Task: estimate the r2SCAN+rVV10 result for Sb2TeY [P4/nmm, no. 129].
Answer: width of the hyperbolic range of photon energy 0.29 eV, chroma C* 14, lightness L* 79, redness a* 11, yellowness b* 9 and least plasma energy over polarisations 1.58 eV

Q: What does r2SCAN give for Sr2ScPd7P3 [I-4m2]?
A: The width of the hyperbolic range of photon energy is 0.18 eV, the chroma C* is 11, the lightness L* is 77, the redness a* is 0.00, the yellowness b* is 11 and the least plasma energy over polarisations is 1.25 eV.

Task: estimate the r2SCAN result for Cu8Li6Zn15 [R-3m, no. 166].
Answer: width of the hyperbolic range of photon energy 0.00 eV, chroma C* 22, lightness L* 87, redness a* 4, yellowness b* 22 and least plasma energy over polarisations 6.89 eV

Q: What does r2SCAN+rVV10 give for SrCuP [P63/mmc]?
A: The width of the hyperbolic range of photon energy is 0.00 eV, the chroma C* is 3, the lightness L* is 73, the redness a* is -3, the yellowness b* is 1 and the share of sunlight that a flat surface absorbs is 63 %.

Q: What does r2SCAN give for CaCdIn4Sn2 [P4/mmm, no. 123]?
A: The width of the hyperbolic range of photon energy is 0.00 eV, the chroma C* is 0.00, the lightness L* is 93, the redness a* is 0.00, the yellowness b* is 0.00 and the least plasma energy over polarisations is 5.72 eV.

Task: estimate the r2SCAN+rVV10 result for NbPb2S2 [R3m, no. 160].
Answer: width of the hyperbolic range of photon energy 0.00 eV, chroma C* 2, lightness L* 75, redness a* 0.00, yellowness b* -2 and least plasma energy over polarisations 2.74 eV

Task: estimate the r2SCAN result for AlCTi2 MAX phase [P63/mmc, no. 194].
Answer: width of the hyperbolic range of photon energy 0.00 eV, chroma C* 4, lightness L* 72, redness a* 1, yellowness b* -3 and least plasma energy over polarisations 2.20 eV

Q: What does r2SCAN give for As2Ni2Sr [I4/mmm, no. 139]?
A: The width of the hyperbolic range of photon energy is 0.00 eV, the chroma C* is 18, the lightness L* is 71, the redness a* is 7, the yellowness b* is 16 and the least plasma energy over polarisations is 3.23 eV.

Task: estimate the r2SCAN result for Bi2Te [P-3m1, no. 164].
Answer: width of the hyperbolic range of photon energy 0.00 eV, chroma C* 3, lightness L* 97, redness a* 0.00, yellowness b* 3 and least plasma energy over polarisations 10.04 eV

Task: estimate the r2SCAN+D4 result for GeTe7Y2 [Cmmm, no. 65].
Answer: width of the hyperbolic range of photon energy 0.75 eV, chroma C* 6, lightness L* 78, redness a* 0.00, yellowness b* 6 and least plasma energy over polarisations 0.68 eV

Q: What does r2SCAN+D4 give for YGeTe4 [P4/nmm]?
A: The width of the hyperbolic range of photon energy is 0.70 eV, the chroma C* is 10, the lightness L* is 80, the redness a* is 2, the yellowness b* is 10 and the least plasma energy over polarisations is 0.30 eV.

Task: estimate the r2SCAN+rVV10 result for AsCu4Li [Cmcm, no. 63].
Answer: width of the hyperbolic range of photon energy 0.00 eV, chroma C* 8, lightness L* 81, redness a* -1, yellowness b* 8 and least plasma energy over polarisations 2.81 eV

Q: What does r2SCAN give for GaLuPd [Pnma, no. 62]?
A: The width of the hyperbolic range of photon energy is 0.00 eV, the chroma C* is 16, the lightness L* is 80, the redness a* is 1, the yellowness b* is 15 and the least plasma energy over polarisations is 3.51 eV.

Task: estimate the r2SCAN result for Li9Hg [P4/mmm].
Answer: width of the hyperbolic range of photon energy 0.00 eV, chroma C* 0.00, lightness L* 97, redness a* 0.00, yellowness b* 0.00 and least plasma energy over polarisations 5.62 eV

Q: What does r2SCAN+rVV10 give for AcTe3 [Cmcm]?
A: The width of the hyperbolic range of photon energy is 2.09 eV, the chroma C* is 35, the lightness L* is 78, the redness a* is 3, the yellowness b* is 35 and the least plasma energy over polarisations is 0.50 eV.

Q: What does r2SCAN give for LiSn [Pmma, no. 51]?
A: The width of the hyperbolic range of photon energy is 0.17 eV, the chroma C* is 3, the lightness L* is 91, the redness a* is -3, the yellowness b* is 2 and the least plasma energy over polarisations is 4.49 eV.

Q: What does r2SCAN+rVV10 give for BaGe (barium monogermanide) [Cmcm, no. 63]?
A: The width of the hyperbolic range of photon energy is 0.00 eV, the chroma C* is 3, the lightness L* is 70, the redness a* is 1, the yellowness b* is -3 and the least plasma energy over polarisations is 0.96 eV.

Q: What does r2SCAN+rVV10 give for GeSb4Te4 [P-3m1, no. 164]?
A: The width of the hyperbolic range of photon energy is 0.00 eV, the chroma C* is 3, the lightness L* is 89, the redness a* is 0.00, the yellowness b* is -3 and the share of sunlight that a flat surface absorbs is 29 %.

Q: What does r2SCAN+rVV10 give for KNi5Te2Ti [P4/mmm, no. 123]?
A: The width of the hyperbolic range of photon energy is 0.26 eV, the chroma C* is 7, the lightness L* is 73, the redness a* is 4, the yellowness b* is -6 and the least plasma energy over polarisations is 0.53 eV.

Task: estimate the r2SCAN result for SbSnTe2 [R-3m, no. 166].
Answer: width of the hyperbolic range of photon energy 0.00 eV, chroma C* 2, lightness L* 92, redness a* 1, yellowness b* -1 and least plasma energy over polarisations 5.83 eV

Task: estimate the r2SCAN result for Bi4TeTh [P4/nmm, no. 129].
Answer: width of the hyperbolic range of photon energy 0.53 eV, chroma C* 7, lightness L* 87, redness a* 1, yellowness b* 7 and least plasma energy over polarisations 2.08 eV

Task: estimate the r2SCAN result for Ba2Ga3Mg [Cm, no. 8].
Answer: width of the hyperbolic range of photon energy 0.00 eV, chroma C* 3, lightness L* 79, redness a* 0.00, yellowness b* -3 and least plasma energy over polarisations 2.69 eV

Q: What does r2SCAN give for C15 MgZn2?
A: The width of the hyperbolic range of photon energy is 0.00 eV, the chroma C* is 2, the lightness L* is 92, the redness a* is -1, the yellowness b* is -1 and the least plasma energy over polarisations is 6.33 eV.

Task: estimate the r2SCAN+rVV10 result for BiTe6Y [Amm2, no. 38].
Answer: width of the hyperbolic range of photon energy 1.03 eV, chroma C* 4, lightness L* 80, redness a* 4, yellowness b* -1 and least plasma energy over polarisations 0.31 eV

Task: estimate the r2SCAN+rVV10 result for CsPb3Sn2 [P-3m1, no. 164].
Answer: width of the hyperbolic range of photon energy 0.53 eV, chroma C* 1, lightness L* 84, redness a* -1, yellowness b* -1 and least plasma energy over polarisations 0.86 eV

Task: estimate the r2SCAN+rVV10 result for KLi4Sb4 [Immm, no. 71].
Answer: width of the hyperbolic range of photon energy 1.79 eV, chroma C* 7, lightness L* 72, redness a* -1, yellowness b* -7 and least plasma energy over polarisations 3.35 eV

Q: What does r2SCAN+rVV10 give for Ta4Te2W [I4/mmm, no. 139]?
A: The width of the hyperbolic range of photon energy is 0.04 eV, the chroma C* is 4, the lightness L* is 78, the redness a* is 0.00, the yellowness b* is 4 and the least plasma energy over polarisations is 1.39 eV.

Task: estimate the r2SCAN result for In2LiMg2 [Cmcm, no. 63].
Answer: width of the hyperbolic range of photon energy 0.00 eV, chroma C* 0.00, lightness L* 92, redness a* 0.00, yellowness b* 0.00 and least plasma energy over polarisations 4.03 eV

Task: estimate the r2SCAN result for GaNiY [Pnma, no. 62].
Answer: width of the hyperbolic range of photon energy 0.00 eV, chroma C* 7, lightness L* 77, redness a* 3, yellowness b* 7 and least plasma energy over polarisations 2.86 eV

Task: estimate the r2SCAN result for B2 CdY [Pm-3m, no. 221].
Answer: width of the hyperbolic range of photon energy 0.00 eV, chroma C* 3, lightness L* 75, redness a* -1, yellowness b* 2 and least plasma energy over polarisations 4.35 eV

Q: What does r2SCAN give for AgAl [P213, no. 198]?
A: The width of the hyperbolic range of photon energy is 0.00 eV, the chroma C* is 1, the lightness L* is 91, the redness a* is -1, the yellowness b* is 0.00 and the least plasma energy over polarisations is 4.38 eV.

Task: estimate the r2SCAN result for Ca2PdSr2 [P4/mmm, no. 123].
Answer: width of the hyperbolic range of photon energy 0.00 eV, chroma C* 15, lightness L* 86, redness a* -8, yellowness b* 13 and least plasma energy over polarisations 3.16 eV